DFT results

compound  space group  case  method  result
magnesium vanadium iodide MgVI4  -  I_V^0 defect in a sheet, 36-atom cell  HSE06  valence band maximum below the vacuum level 5.90 eV
Hf3Mn2Ir intermetallic  P4/mmm  Co_Mn defect, 1 in 8  r2SCAN  unit-cell parameter a 3.176 Å; unit-cell parameter c 9.583 Å; ⟨dNN⟩ (dopant site, 8-fold coordination) 2.740 Å; ΔV/V (per-atom volumes) -0.320 %
Sn3Si3N8  Pm  -  HSE06  average electron effective mass 0.32 mₑ
V2Co2Au intermetallic  P4/mbm  v_Au^0 defect, 30-atom cell  HSEsol  D(E) averaged from about 0.4 eV below to about 0.4 eV above EF 0.566 states/eV per atom
yttrium bismuth telluride Y4BiTe3  I4/mmm  (1 0 0)-oriented surface, 9.2 Å film  r2SCAN  average nearest-neighbor distance 3.005 Å; z_max − z_min of the slab's atomic positions 6.783 Å; minimum distance between any two atoms 2.899 Å
zirconium vanadium copper germanide ZrVCu2Ge4  P4mm  Ga_Ge defect (next to 4 Cu and 4 V), 1 in 16  LDA  D(E) averaged from about 0.4 eV below to about 0.4 eV above EF 0.366 states/eV per atom
SnPt2STe2Se3  Cm  -  r2SCAN+D3(BJ)  average volume per atom 24.7 Å^3/atom
IrAsTe  P21/c  Ir_i^0 defect, 24-atom cell, from the pure elements  r2SCAN  defect formation energy 3.44 eV
NbNiAl2 intermetallic  P4/mmm  (1 1 0)-oriented surface, 8.0 Å film  r2SCAN+rVV10  E_surf 2.15 J/m2
W2Se3Te  Pm  -  r2SCAN+D3(BJ)  computed energy gap 0.00 eV
ScPS4  P-1  nanosheet, 1 layer  HISS  EA 4.10 eV
V15Co  Cmmm  neutral V vacancy (site 4 of 7), 32-atom cell  PBEsol  D(E) averaged from about 0.4 eV below to about 0.4 eV above EF 1.410 states/eV per atom
beryllium zinc telluride BeZnTe2  P3m1  (11-20)-oriented surface, 10.3 Å film  MACE-MPA-0 (machine-learned potential)  E_surf 0.19 J/m2
LiCd2GaSe2S2  Fmm2  -  MACE-MPA-0 (machine-learned potential)  formation energy per atom -0.80 eV/atom
cesium lithium manganese oxide Cs2LiMnO4  Cmc21  Re_Mn defect, 1 in 4  r2SCAN+rVV10  total magnetic moment per cell 6 Bohr magnetons; maximum atom-resolved spin moment 1.537 Bohr magnetons
hafnium zirconium molybdenum germanide Hf3ZrMo2Ge4  Amm2  -  PBEsol  D(E) averaged from about 0.4 eV below to about 0.4 eV above EF 0.353 states/eV per atom; formation energy referenced to the P4/mbm phases of Hf2MoGe2 and Zr2MoGe2 -0.397 meV/atom